Formula	Symmetry	Case	Functional	Result
CuTl₂	#225	nonmagnetic calculation	DFT-r2SCAN	density ρ 11.15 g cm⁻³; E_coh 2.48 eV per atom; N(EF) 0.366 per eV per atom
ScTiH₃	#129	-	DFT-r2SCAN	density ρ 3.41 g cm⁻³; decomposition energy (negative if stable) 53 meV atom⁻¹; E_coh 3.71 eV per atom; N(EF) 0.34 per eV per atom